{"compound": "fragmentation of gaseous RuO(OH) into RuO and OH⁻ upon electron capture", "method": "B2GP-PLYP-D3(BJ)//ωB97X-D3(BJ)", "remark": "not checked against measurements; a ground state's spin is unsure", "thermodynamic threshold (T = 0 K) [eV]": 2.11}
{"compound": "Si adatom on the terminating Si layer of C40-structured NbSi2(10-11)", "system": "surface reconstructed within the as-cleaved cell, lowest-energy structure found", "method": "r2SCAN", "remark": "this method missed its lab check on pure metals' adatoms; this form of the face wouldn't be stable in equilibrium", "migration barrier parallel to [010] [eV]": 0.58}